Simulation summary

Crystal & Space group & System & Theory & Result \\
\hline
diiron nickel tetraoxide (001) & P4_122 & on: cation & r²SCAN+U & E_ads(CO) on a metal or metalloid ion -0.76 eV; E_ads(H2O) on a metal or metalloid ion -0.70 eV \\
In3VO7 & Cmcm & (110) surface & r²SCAN+U & E_ads(CO) on a metal or metalloid ion -0.43 eV \\
fresnoite-type O8Rb2V3 (100) & - & - & r2SCAN & E_ads(CO) on a metal or metalloid ion -0.19 eV \\
LuWO4 & P2/c & (010) surface & r²SCAN+U & E_ads(CO) on a metal or metalloid ion -0.38 eV \\
ZrTi2O6 & P1 & (010) surface & r2SCAN & E_ads(CO) on a metal or metalloid ion -0.54 eV \\
Fe10O20Pb3Sn (100) & C2/m & on: cation & r²SCAN+U & E_ads(CO) on a metal or metalloid ion -0.33 eV \\
O4TiV2 (100) & Fd-3m & on: cation & r²SCAN+U & E_ads(CO) on a metal or metalloid ion -1.31 eV \\
GeO9V3 (001) & P-1 & on: cation & r²SCAN+U & E_ads(CO) on a metal or metalloid ion -0.22 eV; E_ads(H2O) on a metal or metalloid ion -0.64 eV; adsorption energy difference (CO minus H2O) at a metal or metalloid cation site 0.42 eV \\
orthorhombic calcium titanium trioxide (001) & Pnma & - & r2SCAN & E_ads(CO) on a metal or metalloid ion -0.33 eV \\
barium magnesium tantalum oxide (01-11) & P-3m1 & on: cation & r2SCAN & E_ads(CO) on a metal or metalloid ion -0.64 eV \\
vanadium(II) oxide (010) & Pmmn & on: cation & r²SCAN+U & E_ads(CO) on a metal or metalloid ion -1.25 eV; E_ads(H2O) on a metal or metalloid ion -0.71 eV; adsorption energy difference (CO minus H2O) at a metal or metalloid cation site -0.54 eV \\
monoclinic MoO6Y2 (42-1) & - & - & r2SCAN & E_ads(CO) on a metal or metalloid ion -0.50 eV \\
BMn2O4 (010) & P2_1/c & on: cation & r²SCAN+U & E_ads(CO) on a metal or metalloid ion -0.51 eV \\
Lu2O7V2 (01-1) & P-1 & on: cation & r²SCAN+U & E_ads(CO) on a metal or metalloid ion -1.17 eV \\
beta-distrontium silicate (010) & - & on: cation & r2SCAN & E_ads(CO) on a metal or metalloid ion -0.29 eV \\
BiAl(BO3)2 & R-3 & (10-14) surface, on: cation & r2SCAN & E_ads(CO) on a metal or metalloid ion -0.35 eV; E_ads(H2O) on a metal or metalloid ion -0.92 eV; adsorption energy difference (CO minus H2O) at a metal or metalloid cation site 0.57 eV \\
α-manganese(II) molybdate (110) & - & on: cation & r²SCAN+U & E_ads(CO) on a metal or metalloid ion -0.27 eV; E_ads(H2O) on a metal or metalloid ion -0.59 eV; adsorption energy difference (CO minus H2O) at a metal or metalloid cation site 0.32 eV \\
I6K2O18Pt (10-11) & R-3 & on: cation & r2SCAN & E_ads(CO) on a metal or metalloid ion -0.18 eV; E_ads(H2O) on a metal or metalloid ion -0.79 eV; adsorption energy difference (CO minus H2O) at a metal or metalloid cation site 0.60 eV \\
Ca4CoO6 & R-3c & (11-20) surface & r²SCAN+U & E_ads(CO) on a metal or metalloid ion -0.40 eV \\
Bi2CoMnO6 (111) & C2/c & - & r²SCAN+U & E_ads(CO) on a metal or metalloid ion -0.65 eV \\
CrLi3O6V2 (100) & C2/m & - & r2SCAN & E_ads(CO) on a metal or metalloid ion -0.85 eV \\
Ba3O9SrTa2 (0001) & P6_3/m & - & r2SCAN & E_ads(CO) on a metal or metalloid ion -0.32 eV \\
neodymium ferrite perovskite (100) & - & - & r²SCAN+U & E_ads(CO) on a metal or metalloid ion -0.41 eV \\
O4Ti2V (010) & Fdd2 & on: cation, u: V 3 & r²SCAN+U with 3 eV on V & E_ads(CO) on a metal or metalloid ion -1.08 eV; E_ads(H2O) on a metal or metalloid ion -1.17 eV; adsorption energy difference (CO minus H2O) at a metal or metalloid cation site 0.09 eV \\
La3O6V (110) & Cmc2_1 & - & r²SCAN+U & E_ads(CO) on a metal or metalloid ion -0.28 eV \\
layered perovskite Ca3O7Ti2 (100) & - & - & r2SCAN & E_ads(CO) on a metal or metalloid ion -0.30 eV \\
O6RhSc3 (111) & Ia-3 & on: cation & r2SCAN & E_ads(CO) on a metal or metalloid ion -2.06 eV \\
BiCaO3 (11-3) & P2_1/c & - & r2SCAN & E_ads(CO) on a metal or metalloid ion -0.34 eV \\
FeTiSbO6 & P42nm & (110) surface & r²SCAN+U & E_ads(CO) on a metal or metalloid ion -0.55 eV \\
Sr2CrWO6 & C2/m & (010) surface & r²SCAN+U & E_ads(CO) on a metal or metalloid ion -1.22 eV \\
Ca2NiO6W (010) & P2_1/c & - & r²SCAN+U & E_ads(CO) on a metal or metalloid ion -0.45 eV \\
BaSrCaWO6 & Pc & (001) surface, on: cation & r2SCAN & E_ads(CO) on a metal or metalloid ion -0.28 eV \\